First-principles data

C6H4BrNO (space group P21, No. 4) | HSE06+D3(BJ) | calculated E_g: 2.21 eV
Rb2CaMgSb2 (space group Ima2) | DFT-HSE06 | calculated E_g: 1.87 eV
HfZr2PdNi3Sb4 (space group Pm) | DFT-PBEsol | calculated E_g: 0.00 eV
HgMoO4 (space group I41/a) | DFT-HSE06 | calculated E_g: 2.90 eV
Cu6IrNi (space group P4/mmm, No. 123) | DFT (LDA) | calculated E_g: 0.00 eV
zincite (OZn) | TPSSh | calculated E_g: 1.72 eV; vs measured: band gap 3.2 eV (bulk)
La2AgGa (space group Fm-3m), on the lattice of La2AgSi | DFT-HSE06 | calculated E_g: 0.00 eV
Co2Fe3IrRh2 (space group Fmmm, No. 69) | DFT-PBEsol | calculated E_g: 0.00 eV
Ba2RuPdZn (space group Imm2), on the lattice of Ca2RuPdZn | SOGGA11 | calculated E_g: 0.00 eV
Hf2S5Se3Sn2 (space group Pm, No. 6) | HSE06+D3 | calculated E_g: 0.67 eV
HfMn2Zn3 (space group P4/mmm, No. 123) | HSE03 | calculated E_g: 0.00 eV
Cd5S2Te4Zn (space group P3m1, No. 156) | r2SCANh | calculated E_g: 1.13 eV